First-principles data

ordered Na0.5Li1.5Se in P-4m2, No. 115 | r2SCAN+U ΔSCF (by force constants at a structure that a learned potential relaxed and DFT didn't) | emission linewidth of Eu²⁺ at T = 300 K: 216 meV
ordered Na0.25Li0.75I in Pm-3m, No. 221 | r2SCAN+U ΔSCF (by force constants at a structure that a learned potential relaxed and DFT didn't) | emission linewidth of Eu²⁺ at T = 300 K: 117 meV
barium metasilicate (BaSiO3) in P212121, No. 19 | a calculation of Eu²⁺'s light (r2SCAN+U ΔSCF and a learned potential's force constants) | emission linewidth of Eu²⁺ at T = 300 K: 472 meV
fluorite-type BaBr2 in Fm-3m | a calculation of Eu²⁺'s light (r2SCAN+U ΔSCF and a learned potential's force constants) | emission linewidth of Eu²⁺ at T = 300 K: 122 meV
LiBaF3 in Pm-3m | a calculation of Eu²⁺'s light (r2SCAN+U ΔSCF and a learned potential's force constants) | emission linewidth of Eu²⁺ at T = 300 K: 180 meV
Na3B7O12 in I-43d, No. 220 | a calculation of Eu²⁺'s light (r2SCAN+U ΔSCF and a learned potential's force constants) | emission linewidth of Eu²⁺ at T = 300 K: 224 meV